Calculations on tetragonal Ag2 Mn1 O3 [P4_12_12] with r2SCAN+U yield a shear modulus of 20 GPa and a Young's modulus of 57 GPa.

Calculations on tetragonal Al4 Ga4 Os1 Ru3 [P4mm] with r²SCAN yield a shear modulus of 133 GPa and a Young's modulus of 323 GPa.

Calculations on monoclinic Mg2 Mn3 O8 [C2/m] with r²SCAN yield a shear modulus of 60 GPa and a Young's modulus of 159 GPa.

With r2SCAN+U, we obtain for monoclinic Cu2 O11 Pa4 [C2/c] a shear modulus of 43 GPa and a Young's modulus of 116 GPa.

Calculations on cubic zinc indium sulfide [Fd-3m] with r2SCAN+rVV10 yield a shear modulus of 33 GPa and a Young's modulus of 87 GPa.

With r²SCAN, we obtain for orthorhombic Al1 Mg1 P3 Si1 [C222_1] a shear modulus of 43 GPa and a Young's modulus of 109 GPa.

Calculations on Sc4MgB4ON2 [P-3m1] with r²SCAN yield a shear modulus of 144 GPa and a Young's modulus of 343 GPa.

Calculations on Cu3Ag [P4/nmm] with r²SCAN yield a shear modulus of 34 GPa and a Young's modulus of 94 GPa.

With r²SCAN, we obtain for LaTaO4 [P2/c] a shear modulus of 63 GPa and a Young's modulus of 165 GPa.

Calculations on monoclinic F1 I1 O1 Sn2 [P2_1/c] with r²SCAN yield a shear modulus of 8 GPa and a Young's modulus of 18 GPa.

Calculations on hexagonal Fe1 Pd1 Si1 [P-62m] with r²SCAN yield a shear modulus of 63 GPa and a Young's modulus of 169 GPa.

With r2SCAN+rVV10, we obtain for rhombohedral Ba3 Cu2 Pd2 [R-3m] a shear modulus of 9 GPa and a Young's modulus of 23 GPa.